DFT results

Task: estimate the r2SCAN+rVV10 result for the reaction Si-C + HBr → Si-Br + H-C of one molecule with one Si-C bond in amorphous Si-O-C network in which 9% of the atoms are C and none are H (model stoichiometry Si42C10O64) (at one 1.89 Å bond picked as typical, with the attacked Si bonded to 2 O and 2 C, and the leaving C to 4 Si at angles of 82°, 112° and 120° to the bond, with the molecule beside it, before it reacts) (remark: the glass is a bond-switching model).
Answer: separation between the Si under attack and the departing C 1.89 Å, distance from the molecule-derived Br to the attacked Si site 5.99 Å, d(Br_molecule–H_transferred) 1.43 Å and r(leaving C···transferred H) 4.75 Å

Q: What does r2SCAN+rVV10 give for the reaction Si-C + CH3OH → Si-OCH3 + H-C of one molecule with one Si-C bond in SiOCN (amorphous, 11 at% H, model formula Si40O40N18C10H14) (at one 1.91 Å bond picked for a low transition state, with the attacked Si bonded to 1 O and 3 C, and the leaving C to 4 Si at angles of 106°, 107° and 122° to the bond, in the product) (remark: the glass is a bond-switching model)?
A: The separation between the Si under attack and the departing C is 3.24 Å, the distance from the molecule-derived O to the attacked Si site is 1.65 Å, the d(O_molecule–H_transferred) is 1.86 Å and the r(leaving C···transferred H) is 1.09 Å.